Q: What does PBEsol ΔSCF on r²SCAN+rVV10 geometries give for a surface Al atom (bonded to 3 O, and to Br of the adsorbate; 0.2 Å above the adsorbate-free surface's top heavy atom) beside intact adsorbed Br2 on bare, unpassivated (0001) surface of the α polymorph of Al₂O₃ (surface concentration Γ = 0.73 nm⁻²) (remark: its lab check passed, but had no case like this)?
A: The Al 2p3/2 relative binding energy (substrate line set to zero) is 0.23 eV.